DFT results

Task: estimate the hybrid DFT (HSE06) result for F6GaNaNi [P42nm, #102].
Answer: computed minimum direct band gap 6.46 eV